gallium aluminum phosphide Ga2AlP3 (No. 119), neutral Al-site vacancy, 30-atom cell, from the pure elements | DFT (PBEsol) | formation energy E_f 4.88 eV
BaTiO3 (barium titanate) (No. 6), neutral H interstitial, 30-atom cell, from the pure elements | DFT (PBE) (remark: doubtful: it includes the strain energy of another functional's geometry) | formation energy E_f 1.13 eV